{"compound": "bilayer of ZrSSe (S-Zr-Se from the bottom) on ZrSSe (Se-Zr-S from the bottom) with its upper layer shifted 5/12 of the cell's long diagonal from AcB BcA stacking", "system": "sites lettered from the bottom, anions in capitals, AcB CaB is at 1/3", "method": "r2SCAN+rVV10", "remark": "not checked against measurements", "energy relative to AcB CaB stacking [meV per unit cell]": 6.89, "interlayer spacing between the facing atomic planes [Å]": 3.113, "electrostatic potential step (vacuum above minus below) [mV]": -6.2}
{"compound": "bilayer of BiTeI (Te-Bi-I from the bottom) on BiTeI (I-Bi-Te from the bottom) midway between AcB CaB and AcB AbC stacking", "system": "stacking sequence read from the bottom up, capital letters denote anions", "method": "HSE06-D3(BJ) on r2SCAN+rVV10 geometries", "remark": "not checked against measurements; sensitive to the layer spacing, which this method didn't relax", "energy relative to AcB CaB stacking [meV per unit cell]": 45.47}